## Pb₂Se₃ (P3̄m1)
optB86b-vdW results
density: 7.75 g/cm³
energy above competing phases: 175 meV/atom
states at Fermi level: 0.43 per eV per atom

## Al₄ZnNi (I4/mcm)
r²SCAN results
density: 4.27 g/cm³
energy above competing phases: 30 meV/atom
cohesive energy: 3.66 eV/atom
states at Fermi level: 0.30 per eV per atom

## Sn₂Ti₅ (R3̄m), without spin polarization
r²SCAN results
density: 6.24 g/cm³
cohesive energy: 4.55 eV/atom
states at Fermi level: 1.438 per eV per atom

## Bi₄Na₂O₇ (C2/c)
r²SCAN results
density: 6.60 g/cm³
energy above competing phases: 0 meV/atom
cohesive energy: 3.80 eV/atom

## Fe₇Nb₆ mu phase
r²SCAN results
density: 8.37 g/cm³
energy above competing phases: -6 meV/atom
cohesive energy: 5.51 eV/atom
states at Fermi level: 0.80 per eV per atom

## TiSrTeO₆ (P312)
r²SCAN results
density: 4.76 g/cm³
energy above competing phases: -39 meV/atom
cohesive energy: 5.32 eV/atom

## AlW3O8 (P-1)
r2SCAN+U results
density: 9.15 g/cm³
energy above competing phases: 55 meV/atom

## α-nickel molybdate
r2SCAN+U results
density: 4.92 g/cm³
energy above competing phases: -61 meV/atom

## Au₃Pd₂Ba₃ (Cmcm)
r²SCAN results
density: 8.69 g/cm³
energy above competing phases: 17 meV/atom
cohesive energy: 3.79 eV/atom
states at Fermi level: 0.31 per eV per atom

## YCrO4 (I41/amd)
r2SCAN+U results
density: 4.31 g/cm³
energy above competing phases: -8 meV/atom

## BiSb₃Se₆ (P2₁/m)
r2SCAN+rVV10 results
density: 6.13 g/cm³
energy above competing phases: 23 meV/atom
cohesive energy: 3.02 eV/atom

## Ga₄HgAs₄S (R3m)
r2SCAN+rVV10 results
density: 5.85 g/cm³
energy above competing phases: 17 meV/atom
cohesive energy: 3.23 eV/atom

## Ti₃InN₂ (P6₃/mmc)
r²SCAN results
density: 6.26 g/cm³
energy above competing phases: 19 meV/atom
cohesive energy: 5.78 eV/atom
states at Fermi level: 0.54 per eV per atom

## 1T-titanium diselenide
vdW-DF3-opt2 results
density: 5.36 g/cm³
energy above competing phases: -31 meV/atom
states at Fermi level: 0.32 per eV per atom
experiment: density = 5.26 g/cm³ (hexagonal)

## marcasite-type ruthenium diantimonide (Pnnm)
r²SCAN results
density: 8.87 g/cm³
energy above competing phases: -139 meV/atom
cohesive energy: 4.08 eV/atom
experiment: density = 9.18 g/cm³ (loellingite, 298 K)

## Hf4InC2 (Cmcm)
r²SCAN results
density: 12.17 g/cm³
energy above competing phases: 112 meV/atom
cohesive energy: 6.84 eV/atom
states at Fermi level: 0.41 per eV per atom

## ferric titanate (Fe₂TiO₅) (Cmcm)
r2SCAN+U results
density: 4.34 g/cm³
energy above competing phases: 28 meV/atom
experiment: density = 4.39 g/cm³ (pseudobrookite)

## ilmenite cadmium titanate
r²SCAN results
density: 5.85 g/cm³
energy above competing phases: -27 meV/atom
cohesive energy: 5.40 eV/atom
experiment: density = 5.8 g/cm³ (ilmenite)

## ordered Mg₀.₂Cd₀.₈S (I4̄)
r2SCAN+rVV10 results
density: 4.30 g/cm³
energy above competing phases: 14 meV/atom
cohesive energy: 3.21 eV/atom

## matlockite (PbClF) (P4/nmm)
r2SCAN+rVV10 results
density: 7.24 g/cm³
energy above competing phases: -47 meV/atom
cohesive energy: 3.86 eV/atom
experiment: density = 7.12 g/cm³ (matlockite, specific gravity)

## LiAg3O4 (P-1)
r²SCAN results
density: 6.36 g/cm³
energy above competing phases: 22 meV/atom
cohesive energy: 3.20 eV/atom
states at Fermi level: 0.27 per eV per atom

## molybdenum oxytrifluoride (MoOF₃) (Cmcm)
r²SCAN results
density: 4.39 g/cm³
energy above competing phases: -22 meV/atom
cohesive energy: 4.81 eV/atom

## PdP₂O₆ (Pmna)
r2SCAN+rVV10 results
density: 3.76 g/cm³
energy above competing phases: -34 meV/atom
cohesive energy: 5.06 eV/atom

## Al₂K₂Te₃S (C2)
r2SCAN+rVV10 results
density: 3.48 g/cm³
energy above competing phases: 58 meV/atom
cohesive energy: 3.52 eV/atom

## Pt₂Sr (Fd3̄m)
r²SCAN results
density: 13.27 g/cm³
energy above competing phases: -74 meV/atom
cohesive energy: 5.33 eV/atom
states at Fermi level: 0.67 per eV per atom
experiment: density = 13.65 g/cm³ (Cu2Mg type (C15))

## Mg2ZnS3 (Cmc21)
r2SCAN+rVV10 results
density: 2.71 g/cm³
energy above competing phases: 44 meV/atom
cohesive energy: 3.84 eV/atom

## LuLiTe₂ (P3m1)
r²SCAN results
density: 5.97 g/cm³
energy above competing phases: 23 meV/atom
cohesive energy: 4.05 eV/atom

## Ni₂Ca₅As (I4/mcm)
r²SCAN results
density: 3.24 g/cm³
energy above competing phases: 69 meV/atom
cohesive energy: 3.26 eV/atom
states at Fermi level: 0.36 per eV per atom

## Nb₁₆Ba₃O₂₃ (Cmmm)
r²SCAN results
density: 6.90 g/cm³
energy above competing phases: -6 meV/atom
cohesive energy: 6.78 eV/atom
states at Fermi level: 0.17 per eV per atom

## AlZr₃N (Pm3̄m)
r²SCAN results
density: 5.91 g/cm³
energy above competing phases: 136 meV/atom
cohesive energy: 6.05 eV/atom
states at Fermi level: 0.66 per eV per atom

## GaKPH (P3m1)
r2SCAN+rVV10 results
density: 2.99 g/cm³
energy above competing phases: -41 meV/atom
cohesive energy: 2.96 eV/atom

## ordered Cs₀.₅Na₀.₅Cd (R3m)
vdW-DF3-opt2 results
density: 4.02 g/cm³
energy above competing phases: 22 meV/atom
states at Fermi level: 0.51 per eV per atom